Computed values

According to HSE06 ΔSCF on r2SCAN geometries, Sc on Hf's site next to Sc on Hf's site in HfZrO4 in Pc (polar orthorhombic phase, Hf and Zr in alternate (001) planes, charge 0, atom: Sc with 7 O at 2.02 to 2.26 Å, part of the defect) (remark: such values missed their lab check, which had only other elements) has a Sc 2p XPS chemical shift vs. Sc on the Hf site (q = -1) of -0.01 eV.